{"compound": "TiV2", "space_group": "P63/mmc", "system": "(10-10) surface, 13.0 Å film", "method": "PET-OMAD-S (machine-learned potential)", "surface energy [J m-2]": 2.14}
{"compound": "I4MgV", "space_group": "P2/m", "system": "nanosheet, 1 layer", "method": "r2SCAN+D3(BJ)", "formation enthalpy [eV per atom]": -1.21}
{"compound": "CsRbAg2S6", "space_group": "C2", "method": "r2SCAN meta-GGA", "m_e* [mₑ]": 0.51}
{"compound": "Ga4SeTe5", "space_group": "P1", "method": "PET-OMat-S+D3(BJ) (machine-learned potential)", "formation enthalpy [eV per atom]": -0.32}
{"compound": "Mo3S4Se4Ta", "system": "Te replacing S (site 2 of 4) in a sheet, 1 in 12", "method": "MS-PBEl", "DOS within ~0.4 eV of E_F [states/eV per atom]": 0.337}
{"compound": "(11-20)-oriented CuNiP2Sr2 surface", "space_group": "P-6m2", "system": "4.0 Å film", "method": "PET-OMat-S (machine-learned potential)", "surface energy [J m-2]": 0.85}
{"compound": "GeTi3", "space_group": "Pm-3n", "system": "neutral antisite Ti on the Ge sublattice, 32-atom cell", "method": "r2SCAN meta-GGA", "average nearest-neighbor outward relaxation at the defect site [Å]": -0.011, "maximum atomic displacement in the host lattice [Å]": 0.062}
{"compound": "Al4MnPt3Y2", "space_group": "C222", "method": "r2SCAN+rVV10", "DOS within ~0.4 eV of E_F [states/eV per atom]": 0.582, "spin polarization near E_F [%]": -2.26, "largest atomic spin magnetic moment [μB]": 3.757}
{"compound": "YGa3", "space_group": "Pm-3m", "system": "(111) surface, 7.3 Å film", "method": "DFT (PBEsol)", "DOS within ~0.2 eV of E_F [states/eV per atom]": 0.586}
{"compound": "S5Se3Sn3Ti", "space_group": "P1", "system": "neutral S vacancy (site 3 of 5), 24-atom cell", "method": "HISS", "DOS within ~0.4 eV of E_F [states/eV per atom]": 0.085}
{"compound": "AlY2Zn", "space_group": "Amm2", "system": "Li replacing Zn, 1 in 6", "method": "DFT (PBEsol)", "DOS within ~0.4 eV of E_F [states/eV per atom]": 1.034}
{"compound": "Pb7S4Se3", "space_group": "P1", "system": "I replacing Se (site 2 of 3), 1 in 6", "method": "DFT (PBEsol)", "lattice parameter along the a axis [Å]": 4.280, "unit-cell parameter b [Å]": 4.280, "c lattice constant [Å]": 21.22, "⟨d⟩ from the doped site to its 6 NNs [Å]": 3.144, "change in cell volume per atom [%]": 2.136}
{"compound": "MoNi5Pt6", "space_group": "Cmmm", "system": "Cu replacing Pt (next to 2 Mo, 6 Ni and 4 Pt), 1 in 18", "method": "SevenNet-0 (machine-learned potential)", "substitution energy [eV]": 0.19}
{"compound": "MgZrAl", "space_group": "P-62m", "system": "(10-10) surface, 6.8 Å film", "method": "r2SCAN+rVV10", "DOS within ~0.2 eV of E_F [states/eV per atom]": 1.008}
{"compound": "TaFeB4", "space_group": "P6/mmm", "system": "(11-20) surface, 6.2 Å film", "method": "PBEsol+SOC", "DOS within ~0.2 eV of E_F [states/eV per atom]": 0.565, "largest atomic spin magnetic moment [μB]": 1.188, "maximum magnitude of the site-projected orbital moment [μB]": 0.042}
{"compound": "CaScZnGa", "system": "(110) film, about 7 Å thick, with Ba for the outermost Ca", "method": "DFT (PBEsol)", "computed bandgap [eV]": 0.00}